Calculations on Ag2PtCo3Sc2 (Fmmm) with PET-OMat-S (machine-learned potential) (remark: doubtful: the cell and its end members may not have kept one structure) yield an energy relative to the composition-weighted average of ScPt2Ag and ScCo2Ag in their P4/mmm forms of 5.575 meV atom⁻¹.